Calculated properties

We ran r²SCAN on Sb in dilute solid solution in NiPt3Si4 in P21/m, no. 11 (remark: it replaces Si) and found that its solution energy E_sol at solute saturation is 1.21 eV and its volume change ΔV is 9.7 Å³ per solute atom.
We ran r2SCAN+rVV10 on a K3BS3(001) slab in P21/c, no. 14 (outermost layer K, subsurface KS) and found that its outward displacement of the outermost K atoms relative to the slab centre is -0.07 Å.
We ran r2SCAN with HSE06 band edges on a barium-on-cesium antisite defect in Dion–Jacobson CsBa2Ta3O10 and found that its (+/0) level relative to the valence band maximum is 3.37 eV and its (+/0) level's depth below the conduction band minimum is 0.01 eV.
When a EuRh2P2(101) slab in I4/mmm, no. 139 (outermost layer P, subsurface Rh) is calculated with r²SCAN, the surface formation energy is 0.95 J/m2.
We ran r2SCAN+rVV10 on AgSb2Te4 in R-3m, no. 166 and found that its energy per unit area required to peel a layer from the bulk is 22.5 meV Å⁻², its E_exfol/atom is 50 meV atom⁻¹, its monolayer DOS at E_F is 0.44 per eV per atom, its Φ_monolayer is 4.90 eV and its layer thickness d (between outermost atomic centres) is 10.55 Å.
We ran r2SCAN with HSE06 band edges on Ga on In's site in Ba2InGaO5 in Imma (in the growth that favours it most) and found that its defect formation energy with E_F halfway between the VBM and CBM is 0.68 eV.
We ran r2SCAN+U on the (10-10) surface of Fe2ScF9 in P-3m1 (ending in half a plane of F over FeF, 2 F and ScF, from the bulk band edges) and found that its electron affinity χ is 6.39 eV.
When a silicon-on-zinc antisite defect in Zn2Si2SbAs3 in C2, no. 5 is calculated with r2SCAN with HSE06 band edges (remark: further charges may be stable), the (2+/+) level relative to the valence band maximum is 0.76 eV, the (2+/+) level's depth below the conduction band minimum is 0.62 eV, the (+/0) level relative to the valence band maximum is 0.98 eV and the (+/0) level's depth below the conduction band minimum is 0.40 eV.
When a Nd3FeGaSe7(10-10) slab in P63, no. 173 (outermost layer a half layer of Fe, subsurface Se, Se, Se, Nd, Nd, Se, GaSe, Nd, Se, Se, Se, Se, Nd, GaSe, Se, Nd, Nd, Se, Se, Se, 2 Fe and Se, from the bulk band edges) is calculated with r²SCAN (remark: 4f levels left out), the electron affinity χ is 4.31 eV.
We ran HSE06 on the sulfur–hydrogen complex (S_{O}–H_{i}) in quartz (SiO2) in P3221, no. 154 and found that its association energy for S_{O}^× + H_{i}^• → (S_{O}–H_{i})^• (positive if bound) is 0.37 eV and its association energy for S_{O}^× + H_{i}′ → (S_{O}–H_{i})′ (positive if bound) is 0.57 eV.
When interstitial lithium in Li3SbO4 in P2/c, no. 13 (Δμ at the growth limit of lowest defect ΔH_f) is calculated with r2SCAN with HSE06 band edges, the defect formation energy at the valence band maximum (q = +1) is -2.51 eV.
When the (001) surface of Sr2Au3InGe4 in P-4m2 (ending in half a plane of Sr over Ge) is calculated with r²SCAN, the WF is 2.63 eV.
We ran r²SCAN on a NbNi4P16(001) slab in C2/c, no. 15 (outermost layer a half layer of Nb, subsurface P) and found that its outward displacement of the outermost Nb atoms relative to the slab centre is -0.22 Å.
When the (001) surface of UO2(SeO3) in P21/m (ending in Se over 2 O) is calculated with r2SCAN+rVV10, the outward displacement of the outermost Se atoms relative to the slab centre is -0.03 Å.
When a self-localized electron in CsPbAsO4 in P21/m, no. 11 is calculated with r²SCAN, the self-trapping energy E_ST is 0.65 eV, the E_c − E_t is 3.33 eV, the distortion energy E_dist is 2.68 eV and the barrier height for site-to-site hopping is 0.65 eV.
When oxygen-site carbon in ScO2 in C2/m, no. 12 (Wyckoff 4i, at 0.4 0 0.55 in direct coordinates) is calculated with r2SCAN with HSE06 band edges, the unpaired electron count at charge +2 is 0.00, the unpaired electron count at charge +1 is 1 and the unpaired electron count at charge 0 is 0.00.